{"formula": "antipolar orthorhombic (Pbca) ZrO2 with Be on 3.12% of the cation sites and compensating vacancies on 1.56% of the O sites", "case": "clamped to the polar phase's (001) plane at 0% biaxial strain, in its own lowest orientation, one quasi-random Zr31BeO63 cell", "xc": "PBEsol", "remark": "not checked against measurements", "energy relative to the polar Pca21 film [meV per formula unit]": -10.2}
{"formula": "amorphous In-Ga-Zn oxide (In:Ga:Zn = 3:1:2)", "case": "In atom (bonded to 5 O; 3.95 Å from the defect) at interstitial H (charge -1; as a hydroxyl; nearest metals Ga at 2.4 Å, Ga at 2.5 Å, In at 2.6 Å, In at 2.7 Å and Zn at 3.2 Å)", "xc": "HSE06 on r2SCAN geometries", "remark": "such values missed their lab check, which had only other elements; a learned potential made the glass; it may ionize in a larger cell; metals trap two of the electrons, and in HSE06 such forms are almost never as stable as charge +1", "quadrupole coupling C_Q of ¹¹⁵In [MHz]": -86}